With r²SCAN+D3(BJ), we obtain for Br4Ca2CdI2 (C2/m) a harmonic mean of the directional hole effective masses of 1.046 m_e, a frequency of the highest optical mode at Γ in the computed cell of 234.1 cm-1 and a mixing energy relative to Ca2CdI6 and Ca2CdBr6 in the C2/m structure of 7.039 meV per atom. Calculations on AlHf4 (I4/m) with r²SCAN (remark: doubtful) yield a resistivity ρ at 300 K of 105.6 micro-ohm cm. Calculations on Al4Mg (I4/m) with r²SCAN yield a cell volume per atom of 17.1 Å³/atom. Calculations on AlGaO2S2Zn (C2) ((001) in-plane biaxial strain of +2%, no out-of-plane cell relaxation) with MACE-MPA-0 (machine-learned potential) yield a lowest optical phonon frequency at Γ (imaginary shown as negative) of 66.35 cm-1.